DFT results

Q: What does r²SCAN+rVV10 with HSE06 band edges give for a S self-interstitial (S(i)) in ordered W0.5Mo0.5S2 (space group Cmm2, no. 35) (growth conditions giving the lowest defect formation energy) (remark: further charges may be stable)?
A: The formation energy with Fermi level at valence band top (charge 0) is 2.77 eV, the formation energy with Fermi level at valence band top (charge -1) is 4.90 eV and the formation energy with Fermi level at valence band top (charge -2) is 6.79 eV.